DFT results

| compound | system | theory | remark | result |
|---|---|---|---|---|
| Mo(110) with half a monolayer of O adsorbed at three-fold hollows in a (2×1) pattern | S atom (in CH3O3S; bonded to 3 O and C) of reacted MeSO3H (split into CH3O3S (on Mo) and H (on O)), coverage = 0.89/nm2 | r²SCAN+rVV10 | other products may be lower | shortest S–O bond 1.44 Å; d_max(S–O) 1.52 Å; bonded S–C distance 1.75 Å; z − z(top heavy atom of the adsorbate-free surface) 1.7 Å |
| hydroxylated α-Al2O3(0001), with 15.3 bridging OH per nm² | S atom (in CH3O3S, which has no bond to the surface; bonded to 3 O and C; accepting an H bond from O) of reacted MeSO3H (split into CH3O3S (with no bond to the surface) and H (on O)), coverage 0.73 per nm² | r²SCAN+rVV10 | other products may be lower | shortest S–O bond 1.45 Å; d_max(S–O) 1.50 Å; bonded S–C distance 1.77 Å; accepted H-bond length (H···acceptor, O donor) 2.34 Å; z − z(top heavy atom of the adsorbate-free surface) 3.0 Å |